Simulation summary

C10H22MnN4O16P4 [P-1], at a pressure of 7.5 GPa by PBEsol+DMFT → maximum dynamically screened moment of a d shell in the paramagnetic state 4.837 Bohr magnetons, max. d-shell μ_inst 4.853 Bohr magnetons
In2 Mo1 Ni12 V1 [I4/mmm] by PBEsol+DMFT → maximum dynamically screened moment of a d shell in the paramagnetic state 0.283 Bohr magnetons, max. d-shell μ_inst 1.902 Bohr magnetons, mass enhancement m*/m 1.408
TiMnSb [P4/nmm] by PBEsol+DMFT → maximum dynamically screened moment of a d shell in the paramagnetic state 0.300 Bohr magnetons, max. d-shell μ_inst 1.969 Bohr magnetons, mass enhancement m*/m 1.370
Cr2 Nb1 S1 Se5 [Cm], +1% [010] uniaxial strain, lateral dimensions fixed by PBEsol+DMFT → maximum dynamically screened moment of a d shell in the paramagnetic state 2.802 Bohr magnetons, max. d-shell μ_inst 3.131 Bohr magnetons
Mn2N (dimanganese nitride) [P63/mmc] by PBEsol+DMFT → maximum dynamically screened moment of a d shell in the paramagnetic state 0.424 Bohr magnetons, max. d-shell μ_inst 2.032 Bohr magnetons, mass enhancement m*/m 1.532
Fe2 In3 [P-3m1], +2% (0001) biaxial strain by PBEsol+DMFT → maximum dynamically screened moment of a d shell in the paramagnetic state 1.862 Bohr magnetons, max. d-shell μ_inst 2.323 Bohr magnetons, mass enhancement m*/m 5.018
VAu3 [Pm-3m], on the lattice of VPt3 by PBEsol+DMFT → maximum dynamically screened moment of a d shell in the paramagnetic state 3.196 Bohr magnetons, max. d-shell μ_inst 3.400 Bohr magnetons
Ir1 O6 Rh1 Sr1 [P-31m] by PBEsol+DMFT → maximum dynamically screened moment of a d shell in the paramagnetic state 0.256 Bohr magnetons, max. d-shell μ_inst 1.369 Bohr magnetons, mass enhancement m*/m 1.118
B2 Ni2 Y1 [Fddd] by PBEsol+DMFT → maximum dynamically screened moment of a d shell in the paramagnetic state 0.045 Bohr magnetons, max. d-shell μ_inst 1.067 Bohr magnetons, mass enhancement m*/m 1.096
C3 La2 Mo2 [C2/m] by PBEsol+DMFT → maximum dynamically screened moment of a d shell in the paramagnetic state 0.065 Bohr magnetons, max. d-shell μ_inst 1.734 Bohr magnetons, mass enhancement m*/m 1.053
Ba1 C2 O6 Pd1 [R-3m] by PBEsol+DMFT → maximum dynamically screened moment of a d shell in the paramagnetic state 1.637 Bohr magnetons, max. d-shell μ_inst 1.730 Bohr magnetons
Rh2FeSe6 [C2/m] by PBEsol+DMFT → maximum dynamically screened moment of a d shell in the paramagnetic state 0.166 Bohr magnetons, max. d-shell μ_inst 1.576 Bohr magnetons, mass enhancement m*/m 1.134
Br4 I2 Na2 Nb1 [I4/mmm] by PBEsol+DMFT → maximum dynamically screened moment of a d shell in the paramagnetic state 0.933 Bohr magnetons, max. d-shell μ_inst 1.700 Bohr magnetons
Co5 Cr1 [Cmmm] by PBEsol+DMFT → maximum dynamically screened moment of a d shell in the paramagnetic state 0.429 Bohr magnetons, max. d-shell μ_inst 2.102 Bohr magnetons, mass enhancement m*/m 1.701
Fe6 Ga1 Ta1 [P4/mmm] by PBEsol+DMFT → maximum dynamically screened moment of a d shell in the paramagnetic state 1.565 Bohr magnetons, max. d-shell μ_inst 2.192 Bohr magnetons
ordered NiWSi1.5Ge0.5 [P4mm] by PBEsol+DMFT → maximum dynamically screened moment of a d shell in the paramagnetic state 0.054 Bohr magnetons, max. d-shell μ_inst 0.971 Bohr magnetons, mass enhancement m*/m 1.057